Simulation summary

rhombohedral lithium ruthenium palladium oxide (Li3Ru3PdO8) (space group R-3m), on the lattice of Li3Fe3PdO8
functional: DFT-PBEsol
remark: doubtful: two programs disagree under PBEsol
DOS within ~0.4 eV of E_F: 0.425 states/eV per atom

tetragonal lanthanum iron aluminum oxide (La3FeAl2O9) (space group P4/mmm)
functional: PW91
DOS within ~0.4 eV of E_F: 0.185 states/eV per atom
spin polarization near the Fermi level: -59.72 %

trigonal WNbAl10 intermetallic (space group P312)
functional: DFT-PBEsol
remark: doubtful
DOS within ~0.4 eV of E_F: 0.295 states/eV per atom

TiCrAlC (space group P3m1)
functional: DFT-PBE
DOS within ~0.4 eV of E_F: 0.623 states/eV per atom

orthorhombic Pd4GeSi3 (space group Pmc2_1), on the lattice of Ni4GeSi3
functional: DFT-PBEsol
DOS within ~0.4 eV of E_F: 0.199 states/eV per atom

trigonal cobalt zinc oxide (CoZnO2) (space group P3m1), spins ferromagnetic
functional: DFT-PBE
remark: doubtful
DOS within ~0.4 eV of E_F: 0.370 states/eV per atom
spin polarization near the Fermi level: -80.68 %

rhombohedral La3Pt2 intermetallic (space group R-3)
functional: SCAN
DOS within ~0.4 eV of E_F: 0.898 states/eV per atom

rhombohedral rhenium oxide (Re3O4) (space group R-3m), at 3 GPa
functional: DFT-PBE
DOS within ~0.4 eV of E_F: 0.441 states/eV per atom

monoclinic tantalum tungsten carbide (TaWC2) (space group C2/m)
functional: DFT (r2SCAN)
DOS within ~0.4 eV of E_F: 0.368 states/eV per atom

monoclinic titanium chromium nitride (Ti5Cr2N7) (space group C2/m), C2/m order with 48% unlike pairs
functional: revPBE
DOS within ~0.4 eV of E_F: 0.394 states/eV per atom
spin polarization near the Fermi level: -20.94 %
largest local magnetic moment (spin contribution): 1.607 Bohr magnetons

VWO5 (space group Pmm2), +3% biaxial strain in the (001) plane
functional: DFT-PBE
DOS within ~0.4 eV of E_F: 0.265 states/eV per atom
spin polarization near the Fermi level: 27.87 %
largest local magnetic moment (spin contribution): 0.630 Bohr magnetons
total energy per atom referenced to zero strain: 29.97 meV/atom
average in-plane stress (σ_xx + σ_yy)/2 (tensile > 0): 11.76 GPa

WMo2ReS8 (space group Cm), -4.5% uniaxial strain along [010]
functional: GFN1-xTB (tight binding)
remark: doubtful: it relaxed to a cell whose proportions differ from the given one's by over 8%
DOS within ~0.4 eV of E_F: 0.232 states/eV per atom
total energy per atom referenced to zero strain: 13.99 meV/atom
σ (uniaxial, tension positive): -5.417 GPa

hexagonal CaCdZn10 intermetallic (space group P6/mmm), +3.6% uniaxial strain along [11-20]
functional: DFT (r2SCAN)
DOS within ~0.4 eV of E_F: 0.307 states/eV per atom
σ (uniaxial, tension positive): 0.478 GPa

hexagonal CdS (cadmium(II) sulfide) (space group P-6m2)
functional: DFT-PBEsol
remark: doubtful
DOS within ~0.4 eV of E_F: 0.222 states/eV per atom

trigonal strontium lanthanum tin oxide (SrLa2Sn3O9) (space group P-3m1)
functional: RPBE
DOS within ~0.4 eV of E_F: 0.441 states/eV per atom

TaNbN2 (space group Pmm2)
functional: DFT-PBE
DOS within ~0.4 eV of E_F: 0.089 states/eV per atom

trigonal TaSi2C3 (space group P3m1), -2.4% biaxial strain in the (0001) plane, other dimensions held
functional: DFT (r2SCAN)
DOS within ~0.4 eV of E_F: 0.198 states/eV per atom
total energy per atom referenced to zero strain: 23.38 meV/atom
average in-plane stress (σ_xx + σ_yy)/2 (tensile > 0): -13.99 GPa

L12 AgPt3 (space group Pm-3m)
functional: DFT-PBE
DOS within ~0.4 eV of E_F: 0.854 states/eV per atom

CsCl-type ZnMn
functional: AM05+SOC
DOS within ~0.4 eV of E_F: 0.636 states/eV per atom
largest local magnetic moment (spin contribution): 3.329 Bohr magnetons
measured: Mn0.50Zn0.50 (alloy, β1, CsCl type, Pm-3m): ordered moment 3.4 μB (for Mn, canted, total Mn moment, neutron diffraction)

monoclinic Nb6CP5 (space group P2/m), at 9 GPa
functional: DFT-PBEsol
DOS within ~0.4 eV of E_F: 0.548 states/eV per atom

monoclinic ReMo3S5Se3 (space group Pm), -0.75% biaxial strain in the (001) plane
functional: optB86b-vdW
remark: doubtful: the cell may not be fully relaxed
DOS within ~0.4 eV of E_F: 0.274 states/eV per atom

tetragonal MoSnInYS8 (space group I-4m2), on the lattice of YInGeMoS8
functional: DFT (LDA)
remark: doubtful
DOS within ~0.4 eV of E_F: 0.191 states/eV per atom

As3Fe2AlO9 (space group Cmmm)
functional: DFT-PBEsol
DOS within ~0.4 eV of E_F: 0.453 states/eV per atom
spin polarization near the Fermi level: -23.77 %
largest local magnetic moment (spin contribution): 2.118 Bohr magnetons

CoAg3Cu2Sn6 (space group P-3m1)
functional: DFT (r2SCAN)
DOS within ~0.4 eV of E_F: 0.435 states/eV per atom